## VS (space group P-6m2)
GGA-PBEsol results
(ρλ)_ab: 11.12 10⁻¹⁶ Ω m²
ρ × λ parallel to the c axis: 6.615 10⁻¹⁶ Ω m²

## MgGa₃ (space group #139)
GGA-PBEsol results
(ρλ)_ab: 7.385 10⁻¹⁶ Ω m²
ρ × λ parallel to the c axis: 7.686 10⁻¹⁶ Ω m²

## TaRu₂Si (space group #123), on the lattice of WRu2Si
r²SCAN results
(ρλ)_ab: 5.827 10⁻¹⁶ Ω m²
ρ × λ parallel to the c axis: 14.20 10⁻¹⁶ Ω m²

## titanium(III) nitride, +0.5% biaxial strain in the (001) plane
r²SCAN+D3(BJ) results
(ρλ)_ab: 6.051 10⁻¹⁶ Ω m²
ρ × λ parallel to the c axis: 5.971 10⁻¹⁶ Ω m²
energy relative to the unstrained structure: 1.097 meV/atom
⟨σ_∥⟩ (tension positive): 3.592 GPa